We ran MACE-MPA-0+D3(BJ) (machine-learned potential) on WMoSe3S [P3m1] and found that its volume is 20 Å³/atom.
When ordered TiGa0.5Al0.5 (110) [Pmmm] (slab thickness = 4.6 Å) is calculated with PBE (remark: doubtful: it includes the strain energy of another functional's geometry), the surface energy is 1.7 J/m2.
We ran r2SCAN on the neutral Hf_Ti defect in TiHfCN [R3m] (28-atom supercell, referenced to the pure elements) and found that its defect formation energy is -0.2 eV.
We ran r2SCAN on KAuS (100) [Cmcm] (slab thickness = 12.5 Å) and found that its ionization energy is 4.6 eV.